LAK gives V_O in a monoclinic-HfO2(010) stack between Mo(110) electrodes (monoclinic HfO2 region, 9.6 Å away from the last atomic plane of the electrode at interface 2, bonded to 3×Hf, 9.4×10¹³ cm⁻²) (remark: one site in one model) a defect charge state with EF aligned to the electrode Fermi level of 0.00 e and a Bader electron transfer from the defect to the electrode of 0.01.